Task: estimate the RPBE//rev-vdW-DF2 result for the reaction RuO2* → RuO* + O* on Ru(0001) precovered with 3.9 C per nm² (1.02 nm² cell) (remark: the search may have missed a lower arrangement of the layer).
Answer: forward barrier Ea,fwd, referenced to the adsorbed reactant 0.34 eV

Task: estimate the r2SCAN+rVV10//rev-vdW-DF2 result for *MoO2I2 → *MoOI2 + *O over Mo(111) (remark: the same calculation in rev-vdW-DF2 missed its lab check; a bond is so stretched that an adsorbate may be little more than its pieces; it probably has a faster way to split).
Answer: forward barrier Ea,fwd, referenced to the adsorbed reactant 0.70 eV

Q: What does RPBE//rev-vdW-DF2 give for the reaction AlH(hfac)* → Al(hfac)* + H* on Rh(111) (hfac: hexafluoroacetylacetonate)?
A: The forward barrier Ea,fwd, referenced to the adsorbed reactant is 0.10 eV.

Task: estimate the r2SCAN+rVV10//rev-vdW-DF2 result for the surface reaction CCHCC(C)O_ads → CCHC_ads + CCO_ads over Ir(211) (remark: the same calculation in rev-vdW-DF2 missed its lab check).
Answer: forward barrier Ea,fwd, referenced to the adsorbed reactant 0.98 eV